First-principles data

exchange reaction Ti(CH$_{3}$)Cl$_{3}$(g) + AlH(CH$_{3}$)$_{2}$(g) → TiH(CH$_{3}$)Cl$_{2}$(g) + Al(CH$_{3}$)$_{2}$Cl(g)
functional: ωB97X-D3(BJ)
Ti-H distance (new bond in the first product): 1.68 Å
Ti-H Mayer bond order (new bond in the first product): 0.97
Hirshfeld charge on the Ti in the first product: 0.47 e
Al-Cl distance (new bond in the second product): 2.11 Å
Al-Cl Mayer bond order (new bond in the second product): 1.14
Hirshfeld charge on the Al in the second product: 0.58 e